DFT results

CsKO2Cl [Cm, #8] was studied in PBEsol, where its volume equals 26.5 Å^3/atom.
CeNI [P4/nmm, #129] was studied in HSE06+D3(BJ), where its volume equals 22.8 Å^3/atom.
Within MACE-MPA-0 (machine-learned potential), SrCaYAgSe4 [P2/m] (+1.6% biaxial strain in the (001) plane) is found to have a volume of 27.3 Å^3/atom.
scheelite-type LaAsO4 was studied in MACE-MPA-0+D3(BJ) (machine-learned potential), where its volume equals 13.4 Å^3/atom.
Within optB88-vdW, Lu2NiZn [Fm-3m] is found to have a volume of 18.8 Å^3/atom.
Cd3PbSeTe3 [R3m, #160] was studied in PBEsol, where its volume equals 35.0 Å^3/atom.
Within r2SCAN+D3(BJ), RbCs2Bi intermetallic [Fm-3m, #225] is found to have a volume of 49.1 Å^3/atom.
rock salt MgSe (under biaxial strain of +1.5% in the (110) plane) was studied in PBEsol, where its volume equals 20.7 Å^3/atom.